DFT results

gaseous B2Cl4, name: diboron tetrachloride by ωB97X-D3(BJ) → r(B–Cl) 1.742 angstrom, d(B–B) 1.688 angstrom